{"compound": "(100) surface of Si0.5Ge0.5 whose dimers each carry OH on silicon and H on germanium, on alternate sides of the row", "system": "etch step (*GeH)(*Si)2Si(OH) + HBr(g) → (*GeH)(*Si)2SiBr + H2O(g) (HBr replacing OH), at the Si that starts bonded to O at 1.66, Si at 2.35, Si at 2.36 and Ge at 2.47 Å, whose 1.66 Å bond breaks, 1.22 nm² cell", "method": "r²SCAN+rVV10", "remark": "its k-points omit Γ, so the gap may be too wide; one random arrangement of the alloy", "E_LUMO of the reacted slab (E_vac = 0, any gas product removed) [eV]": -3.42}
{"compound": "β-Si3N4(0001) slab with 6.0 OH and 6.0 NH surface sites per nm²", "system": "reaction O-H* + WF6 → O-WF5* + HF (first ligand exchange), 1.50 nm² cell", "method": "HSE06-D3(BJ)//r²SCAN+rVV10", "remark": "one edge is a state of the slab's back", "post-reaction slab LUMO (vs. vacuum, any volatile product removed) [eV]": -5.01}